DFT results

Formula	System	Functional	Remark	Passivation reaction energy (negative if exothermic) exchanging atoms with trigonal Se (Fermi level at mid-gap of amorphous InGaZnO4) [eV]	Energy of the passivation reaction with H2Se that releases H2 (negative = exothermic), EF at midgap of amorphous InGaZnO4 [eV]
oxygen-vacancy–selenium complex near the amorphous SiO2/amorphous InGaZnO4 interface (model no. 2)	in the amorphous InGaZnO4, 1.2 Å away from interface 1	HISS	one site in one model; the defect moves or rebonds away from this site; a nearby site is lower; a lower structure may be missing; its depth differs with its charge; not checked against measurements	1.06	1.09